Computed values

* LaF3(0001), ligand transfer F* + SiHCl(CH3)2 → H* + SiFCl(CH3)2, which hands H to a top La atom (originally bonded to 9 F), 1.33 nm² cell: r2SCAN+rVV10 (remark: the saddle covers only a later part of the step) hydrogen-lanthanum distance in the transition-state geometry, for the bond that forms 2.41 Å, silicon-fluorine distance in the transition-state geometry, for the bond that forms 1.63 Å, r(Si-H) at the TS, bond broken 2.32 Å, F–La distance at the saddle point, shorter of two bonds broken by the reaction 2.66 Å, F-La distance at the transition state, a bond that the reaction breaks, longer of two 4.54 Å, lower bound on ν‡, the imaginary frequency at the saddle point 101 cm-1